{"formula": "hcp Ru (11-23)[1-100] symmetrical tilt grain boundary containing Mn", "case": "1.21 solute atoms/nm²", "xc": "DFT-r2SCAN", "remark": "this method missed its lab check", "impurity segregation energy at its preferred segregation site, relative to its preferred site in bulk ruthenium (negative if bound) [eV]": -0.63}
{"formula": "amorphous indium gallium zinc oxide with an atomic ratio of In:Ga:Zn = 2:2:1", "case": "O atom (bonded to 1 In and 2 Ga at 1.87 to 2.14 Å), undefected host, quenched structure no. 3", "xc": "LAK on r²SCAN geometries", "remark": "such values missed their lab check; a learned potential made the glass", "C_Q(¹⁷O) [MHz]": 4.83}
{"formula": "reaction Cu(acac)2* → Cu(acac)* + acac* on Al-terminated θ-CuAl2(001) precovered with 15.9 Al per nm²", "case": "1.83 nm² cell, acac: acetylacetonate", "xc": "rev-vdW-DF2", "remark": "this method missed its lab check on clean surfaces' barriers; a bond is so stretched that an adsorbate may be little more than its pieces; an adsorbed state may be short-lived; it may split as it lands; the saddle is mainly another motion than the bond's breaking", "Ea from the adsorbed reactant [eV]": 0.01}
{"formula": "amorphous GaZnO_x (Ga/Zn = 5/1)", "case": "O atom (neighbours Ga at 1.85 Å (which has 4 O), Ga at 1.88 Å (3 O), Zn at 2.18 Å (5 O); 2.71 Å from the defect) at an O vacancy (charge 0; the missing O was bonded to 3 Ga; nearest metals Ga at 1.5 Å, Ga at 1.9 Å, Ga at 2.5 Å, Ga at 3.1 Å and Ga at 3.5 Å)", "xc": "HSE06 on r²SCAN geometries", "remark": "such values missed their lab check; a learned potential made the glass; the sign means little, as η is near 1", "C_Q(¹⁷O) [MHz]": 3.87, "electric field gradient asymmetry parameter": 0.93}
{"formula": "amorphous SiO2 with 4.1 OH/nm²", "case": "reaction [C4H7O2]* + Hf(NMe2)4 → NMe2* + [C4H7O2]Hf(NMe2)3 (Hf(NMe2)4 = tetrakis(dimethylamido)hafnium) at a full inhibitor layer of butanoic acid (bound by nPrCOOH + OH* → C4H7O2* + H2O; 3.4 per nm²), surface cell area 1.45 nm²", "xc": "r²SCAN+rVV10", "remark": "an unconfirmed saddle; one patch of a glass that a learned potential made; the slab has a lower form", "atoms-in-molecules (AIM) charge of the reacting Si atom at the transition state [e]": 3.33, "atoms-in-molecules (AIM) charge of the reacting O atom at the transition state [e]": -1.46, "atoms-in-molecules (AIM) charge of the reacting Hf atom at the transition state [e]": 2.49, "atoms-in-molecules (AIM) charge of the reacting N atom at the transition state [e]": -1.22}
{"formula": "amorphous SiOₓ with x = 1.75 (modelled as Si40O70)", "case": "reaction Si-O + H2O → Si-OH + H-O of one molecule with one Si-O bond, at one 1.62 Å bond picked as typical, with the attacked Si bonded to 4 O, and the leaving O to 2 Si at an angle of 125° to the bond", "xc": "PBE0-D3(BJ) on r²SCAN+rVV10 geometries", "remark": "the glass is a bond-switching model", "calculated Eg(Γ) before the molecule arrives [eV]": 6.75, "calculated zone-centre energy gap of the cell before the neighbouring molecule reacts [eV]": 6.73, "calculated Γ-point band gap of the product supercell [eV]": 6.66}
{"formula": "pair of neutral Ga and Sr atoms in vacuum", "case": "lowest state found, impact parameter b = 0, vs. Ecm", "xc": "scalar-relativistic Hartree-Fock", "remark": "not checked against measurements", "classical turning point at 1000 eV [angstrom]": 0.611, "classical turning point at 3000 eV [angstrom]": 0.4261}
{"formula": "the gas-phase reaction Si(OMe)4 + HF → SiF(OMe)3 + MeOH", "xc": "transition-state theory on r²SCAN-D4//PBE0-D3(BJ)", "remark": "not checked against measurements; the barrier from the reactants' complex may be much higher", "decadic logarithm of the rate per molecule (s⁻¹) at T = 200 °C with 100 Pa of the co-reactant": -2.4, "decadic logarithm of the rate per molecule (s⁻¹) at T = 300 °C with 100 Pa of the co-reactant": -1.5, "decadic logarithm of the rate per molecule (s⁻¹) at T = 400 °C with 100 Pa of the co-reactant": -0.9}
{"formula": "acid-base equilibrium [GeF2(OH)3]⁻ + H2O ⇌ H⁺ + [GeF2(OH)4]²⁻ in water", "xc": "ωB97M-V/SMD//B3LYP-D4 with 12 explicit outer waters plus a DLPNO-CCSD(T) correction found without them", "remark": "the same calculation in ωB97M-V/SMD missed its lab check; the method's mean absolute error on like measurements is 1.9 log units", "acid dissociation constant (pKa) at 25 °C": 13.5}
{"formula": "NH3⁺ + Mo(CO)2 + 2e⁻ fragmentation channel of gas-phase Mo(CO)2(NH3) under electron impact", "xc": "r²SCAN-D4//ωB97X-D3(BJ)", "remark": "not checked against measurements; a ground state's spin is unsure", "0 K thermochemical threshold energy [eV]": 11.14}
{"formula": "Pt_3 on hydroxylated α-Al2O3(0001) (15.3 bridging OH nm⁻²)", "case": "most stable configuration found, no reaction with the surface", "xc": "rev-vdW-DF2", "remark": "the same calculation in r2SCAN+rVV10 missed its lab check; the program warned about an electronic state", "Eb/n relative to isolated adatoms (positive = attractive) [eV]": 1.24, "detachment energy of one atom to an isolated adatom [eV]": 2.09, "formation energy per metal atom (reference: bulk metal) [eV]": 2.63, "per-atom atomisation energy of the adsorbed cluster into gas-phase atoms, leaving the clean slab [eV]": 3.27}
{"formula": "wurtzite GaN", "sg": "P63mc", "case": "vacancy of Ga, charge -2, spin 1/2, about Cs symmetry, nucleus: Ga with 4 N at 1.92 to 1.95 Å, 1.93 Å from the atom with the most spin", "xc": "DFT-HSE06", "e²qQ/h for ⁶⁹Ga [MHz]": -14.5, "asymmetry parameter η": 0.54, "Voronoi spin population of the atom [electrons]": -0.003, "s-projected spin magnetization within the atom's PAW sphere [electrons]": -0.005, "l = 1 component of the spin population in the atom's PAW sphere [electrons]": -0.011, "integrated d spin density inside the atomic PAW sphere [electrons]": 0.011}
{"formula": "reaction Mo(Cp)* + O* → Mo(cyclo[CCHCHCHCH])* + OH* on Mo(321)", "xc": "r²SCAN+rVV10//rev-vdW-DF2", "remark": "the same calculation in rev-vdW-DF2 missed its lab check", "transition-state energy relative to the separately adsorbed reactants [eV]": 1.24}
{"formula": "hydrogen interstitial (H_i) in amorphous InGaZnO4", "case": "hydroxyl form, q = +1, O bound to Ga/In at 1.89/2.08 Å, next-closest O to H 1.51 Å away", "xc": "DFT-r2SCAN", "remark": "a learned potential made the glass; this method's wavenumbers just missed their lab check", "harmonic O–H stretch wavenumber [cm-1]": 2746, "R_O-H [angstrom]": 1.013, "H Bader charge [e]": 0.64}
{"formula": "reaction TiCp(NH)* + H* → Ti(NH)* + CpH* on N/Ti-terminated TiN(100)", "xc": "rev-vdW-DF2", "remark": "this method missed its lab check; only an estimate, as no saddle converged", "transition-state energy relative to the separately adsorbed reactants [eV]": 2.30}
{"formula": "aqueous conversion of [ScCl(H2O)7]²⁺ (square antiprismatic, singlet) to [ScCl(H2O)5]²⁺ (octahedral, singlet)", "case": "water gained or lost referenced to the liquid", "xc": "PBE0-D3(BJ)/SMD//B3LYP-D4 with no outer waters", "remark": "not checked against measurements", "ΔG° at 25 °C [kJ mol⁻¹]": -29.2}
{"formula": "gas-phase dissociative ionization e⁻ + Ru(dmbd) → Ru⁺ + dmbd + 2 e⁻", "case": "dmbd: 2,3-dimethylbutadiene", "xc": "CCSD(T)//ωB97X-D3(BJ)", "remark": "not checked against measurements; a large triples correction; an atom's spin-orbit lowering may be too small", "0 K thermochemical threshold energy [eV]": 9.78}
{"formula": "the reaction SiHCl* → SiH* + Cl* on Cu(111)", "xc": "rev-vdW-DF2", "remark": "not checked against measurements", "reaction energy E_rxn, non-interacting separate adsorbates [eV]": -0.07}
{"formula": "gaseous CoO", "xc": "PBE0-D3(BJ)", "permanent electric dipole moment [D]": 4.75, "ε_HOMO [eV]": -6.46, "calculated E_LUMO − E_HOMO [eV]": 3.24, "zero-point vibrational energy [kJ mol⁻¹]": 5.6, "molar entropy in the standard state at 298 K [J/(mol K)]": 232}
{"formula": "amorphous HfF4 (a-HfF4)", "case": "reaction Hf(acac)3* + F* → Hf vacancy + HfF(acac)3(g) at a top Hf atom (originally bonded to 6 F), 1.39 nm² supercell", "xc": "r²SCAN+rVV10", "remark": "not checked against measurements; a state may be metastable; crowded by its periodic images; includes a rearrangement of the surface; one site of one small amorphous model", "etch product desorption energy [eV]": 3.47}
{"formula": "the third transition state in the aqueous cleavage of the Si-Si bond of Si(SiH3)2(OH)-SiH3 (a cluster model of silicon) by H2F3⁻", "case": "3 further explicit waters, etchant at 1 mol/L, associative path; at this point: Si-F forms and 5 H transfers", "xc": "B3LYP-D4/C-PCM", "internuclear distance of the scissile Si–Si bond to the leaving group [angstrom]": 3.977, "magnitude of the unstable-mode frequency [cm-1]": 764}
{"formula": "the gas-phase dissociation GaMe3(OMe2)⁺ → GaMe3⁺ + Me2O", "xc": "ωB97M-V//ωB97X-D3(BJ)", "remark": "not checked against measurements", "dissociation energy at 0 K [eV]": 1.33}
{"formula": "pair of neutral Ca and Ta atoms in vacuum", "case": "lowest state found, E(AB) − E(A) − E(B)", "xc": "scalar-relativistic PBE0", "remark": "not checked against measurements; lacks spin-orbit coupling, which matters here", "interaction energy ΔE_int at 1 Å [eV]": 141.4, "interaction energy ΔE_int at 1.1 Å [eV]": 91.04, "interaction energy ΔE_int at 1.2 Å [eV]": 59.51, "interaction energy ΔE_int at 1.3 Å [eV]": 39.22, "interaction energy ΔE_int at 1.4 Å [eV]": 25.59, "interaction energy ΔE_int at 1.5 Å [eV]": 16.60}
{"formula": "gaseous AsFBr", "case": "name: bromofluoroarsenic", "xc": "ωB97M-V//ωB97X-D3(BJ)", "remark": "a ground state's spin is unsure", "negative-ion energy change on relaxing from the neutral's geometry [eV]": -0.20}
{"formula": "7-layer WSe2 slab with the stacking sequence AbA-BcB-CaC-AbA-BcB-CaC-AbA", "case": "stacking listed bottom to top, anions in uppercase", "xc": "rev-vdW-DF2", "remark": "not checked against measurements", "van der Waals gap between the facing atomic planes of layers 1 and 2 from the bottom [angstrom]": 3.180, "van der Waals gap between the facing atomic planes of layers 2 and 3 from the bottom [angstrom]": 3.179, "van der Waals gap between the facing atomic planes of layers 3 and 4 from the bottom [angstrom]": 3.179, "van der Waals gap between the facing atomic planes of layers 4 and 5 from the bottom [angstrom]": 3.179, "van der Waals gap between the facing atomic planes of layers 5 and 6 from the bottom [angstrom]": 3.179, "van der Waals gap between the facing atomic planes of layers 6 and 7 from the bottom [angstrom]": 3.181}
{"formula": "the gas-phase dissociative ionization e⁻ + BH2(NH2) → BH(NH2) + H⁺ + 2 e⁻", "xc": "B2GP-PLYP-D3(BJ)//ωB97X-D3(BJ)", "remark": "not checked against measurements", "0 K thermochemical threshold energy [eV]": 18.02}
{"formula": "the reaction RhCl3* + AlH2* → AlH2Cl* + RhCl2* on Rh(111)", "xc": "harmonic transition-state theory on RPBE//rev-vdW-DF2", "remark": "a bond is so stretched that an adsorbate may be little more than its pieces; only an estimate, as no saddle converged", "log₁₀(k1/s⁻¹), forward step, per site with θ = 1 for each adsorbed reactant, T = 200 °C": 10.4, "log₁₀(k1/s⁻¹), forward step, per site with θ = 1 for each adsorbed reactant, T = 300 °C": 10.7, "log₁₀(k1/s⁻¹), forward step, per site with θ = 1 for each adsorbed reactant, T = 400 °C": 10.9, "log₁₀(k_−1/s⁻¹), reverse step, per site with θ = 1 for each reacting adsorbate, T = 300 °C": 0.2}
{"formula": "polar Pca2₁ phase of ZrO2 with 3.12 cat.% Al and F on 1.56% of anion sites", "case": "fully relaxed, single Zr31AlO63F SQS", "xc": "r²SCAN+rVV10", "mean static dielectric constant at fixed strain": 24.8, "κ along the long axis a (static, fixed strain)": 20.7, "εb at fixed strain (static)": 26.5, "static dielectric constant along the polar c axis at fixed strain": 27.2}
{"formula": "the reaction [NiCl2]2(g) + 4 Si2Cl6(g) → Ni2Si(s) + 7 SiCl4(g)", "xc": "RPBE//rev-vdW-DF2", "remark": "this method missed its lab check, putting depositions too far uphill", "E_elec(products) − E_elec(reactants) [eV]": -6.01, "reaction free energy at 200 °C with each gas at 1 bar [eV]": -6.66, "reaction free energy at 300 °C with each gas at 1 bar [eV]": -6.76, "reaction free energy at 400 °C with each gas at 1 bar [eV]": -6.86}
{"formula": "*CH3CCH → *CH3CC + *H over Co(0001)", "xc": "RPBE//rev-vdW-DF2", "remark": "not checked against measurements", "reaction energy E_rxn, non-interacting separate adsorbates [eV]": 0.27}
{"formula": "CH2CH(O)CHC* + O* → CHCH(O)CHC* + OH* on Ir(111)", "xc": "RPBE//rev-vdW-DF2", "remark": "a much lower path may exist", "transition-state energy relative to the separately adsorbed reactants [eV]": 1.48}
{"formula": "silicon-doped HfO2, monoclinic P21/c polymorph, 6.25% cation-site doping", "case": "εxx = εyy = -3% referred to the polar phase's (111) plane, this phase's own lowest-energy orientation, one SQS realization, Hf30Si2O64", "xc": "r²SCAN+rVV10", "remark": "the monoclinic phase is strongly distorted", "unit-cell volume per cation site [Å3]": 33.48, "mean in-plane stress (tensile positive) [GPa]": -5.3}